compound, symmetry, system, measured, functional, remark, surface energy γ [J m-2]
CoPtNi2, "P4mm, #99", "(110) facet, 7.4 Å thick layer", -, HSEsol, doubtful: it includes the strain energy of another functional's geometry, 2.01
silicon(IV) oxide, "P21/c, #14", "(001) facet, 4.1 Å thick layer", SiO2 (phase not stated): mean surface energy 0.287 J/m² (surface free energy in vacuo), MS0, doubtful: it includes the strain energy of another functional's geometry, 0.62
Ag2Cu7, I4/mmm, "(110) surface, 5.8 Å film", -, SevenNet-0 (machine-learned potential), -, 1.20
HfZr4Ag, "P4/mmm, #123", "(110) facet, 6.6 Å thick layer", -, HISS, doubtful: it includes the strain energy of another functional's geometry, 1.67
Sr2HgGe, "Fm-3m, #225", "(110) facet, 13.6 Å thick layer", -, r2SCAN+SOC, -, 0.64
K2TlPO4, "Imm2, #44", "(100) facet, 8.5 Å thick layer", -, r2SCAN+D4, -, 0.58
AgBiF4, "I41md, #109", "(100) facet, 11.5 Å thick layer", -, PET-MAD-S 1.6 (machine-learned potential), -, 0.28
Tl5BiTe4, "C2/m, #12", "(010) facet, 9.0 Å thick layer", -, HSE06, -, 0.19
Pt3Sn4, "C2/m, #12", "(001) facet, 16.2 Å thick layer", -, r2SCAN+SOC, -, 0.85
SrCa2Cu9, "C2/m, #12", "(100) facet, 4.2 Å thick layer", -, HSE06, doubtful: it includes the strain energy of another functional's geometry, 0.84
TaRu2Ge, "I4/mmm, #139", "(100) facet, 6.2 Å thick layer", -, PBEsol, -, 2.53
Y3AsS2, "P-3m1, #164", "(11-20) facet, 5.9 Å thick layer", -, r2SCAN, -, 1.24
ordered Mg0.5Cd0.5Se, "Cm, #8", "(010) facet, 6.4 Å thick layer", -, r2SCAN, -, 0.48
RuPdGa2, "Fm-3m, #225", "(110) facet, 6.4 Å thick layer", -, HSEsol, doubtful: it includes the strain energy of another functional's geometry, 1.57
ordered InCl0.6I0.4, "C2/m, #12", "(100) facet, 12.7 Å thick layer", -, PBEsol, -, 0.01
AuCuSi, "F-43m, #216", "(110) facet, 6.1 Å thick layer", -, vdW-DF3-opt1, -, 1.10
Hf5MoFe4, "P4/mmm, #123", "(110) facet, 8.8 Å thick layer", -, HSE06, doubtful: it includes the strain energy of another functional's geometry, 1.65
Y2NiF8, "C2/m, #12", "(110) facet, 11.0 Å thick layer", -, PET-OMat-S (machine-learned potential), -, 0.98
La3PSe2, C2/m, "(010) surface, 12.7 Å film", -, HSE06, doubtful: it includes the strain energy of another functional's geometry, 1.23
BeZn3SeTe3, "Cm, #8", "(010) facet, 6.2 Å thick layer", -, PBEsol+D3(BJ), doubtful: it includes the strain energy of another functional's geometry, 0.65
MgIr2Zn6, R-3m, "(11-20) surface, 14.6 Å film", -, PET-OMat-S (machine-learned potential), -, 0.94
Y3PdZn3Ge2, "P-62m, #189", "(10-10) facet, 17.8 Å thick layer", -, r2SCAN+D3(BJ), -, 1.67
Al6P5Sb, "C2, #5", "(100) facet, 17.7 Å thick layer", -, r2SCAN+D3(BJ), -, 1.16
Pd6BBi2, "Fm-3m, #225", "(111) facet, 14.5 Å thick layer", -, PET-OMAD-S (machine-learned potential), -, 0.77